DFT results

formula & space group & method & DD-r2SCANH minimum direct gap minus fundamental gap [eV] \\
\hline
Cu2 In2 S6 Si1 & Cc, #9 & DD-r2SCANH with spin-orbit coupling & 0.00 \\
K3 O4 V1 & I$\bar{4}$2m, #121 & DD-r2SCANH & 0.06 \\
Li1 Rb1 Te2 Zn1 & I$\bar{4}$m2, #119 & DD-r2SCANH with spin-orbit coupling & 0.00 \\
Al4 O7 Sr1 & C2/c, #15 & DD-r2SCANH with spin-orbit coupling & 0.00 \\
B-Nb$_{2}$O$_{5}$ & C2/c, #15 & DD-r2SCANH with spin-orbit coupling & 0.15 \\
Bi2MgTiO6 & R3 & DD-r2SCANH with spin-orbit coupling & 0.08 \\
scheelite HfGeO$_{4}$ & - & DD-r2SCANH with spin-orbit coupling & 0.18 \\
wurtsalt ZnZrN$_{2}$ & - & DD-r2SCANH with spin-orbit coupling & 0.71 \\
Ba1 O9 Ti4 & Pmmn, #59 & DD-r2SCANH with spin-orbit coupling & 0.25 \\
Ba1 Ce1 N2 & P6$_{3}$/mmc, #194 & DD-r2SCANH with spin-orbit coupling & 0.16 \\
scheelite SrWO$_{4}$ & - & DD-r2SCANH with spin-orbit coupling & 0.00 \\
wurtzite-derived Zn$_{3}$WN$_{4}$ & - & DD-r2SCANH with spin-orbit coupling & 0.18 \\
defect chalcopyrite ZnGa$_{2}$S$_{4}$ & - & DD-r2SCANH with spin-orbit coupling & 0.00 \\
Ba3 Cd1 Nb2 O9 & P$\bar{3}$m1, #164 & DD-r2SCANH with spin-orbit coupling & 0.13 \\
In2S3 & R-3c & DD-r2SCANH with spin-orbit coupling & 0.23 \\
Al2 Mg3 Se6 & R$\bar{3}$m, #166 & DD-r2SCANH with spin-orbit coupling & 0.00 \\
BaSeO4 & Pnma & DD-r2SCANH with spin-orbit coupling & 0.03 \\
Ba1 Ge4 O9 & P321, #150 & DD-r2SCANH with spin-orbit coupling & 0.00 \\
defect chalcopyrite CdGa$_{2}$S$_{4}$ & - & DD-r2SCANH with spin-orbit coupling & 0.00 \\
Lu3Sb5O12 & I-43m & DD-r2SCANH with spin-orbit coupling & 0.01 \\
Ge2 In1 Na1 O6 & C2/c, #15 & DD-r2SCANH with spin-orbit coupling & 0.26 \\
claudetite II (As$_{2}$O$_{3}$) & - & DD-r2SCANH with spin-orbit coupling & 0.29 \\
Cu2MgSiSe2S2 & Pmn21 & DD-r2SCANH with spin-orbit coupling & 0.00 \\
Ge2 O6 Sn1 & C2/c, #15 & DD-r2SCANH with spin-orbit coupling & 0.11 \\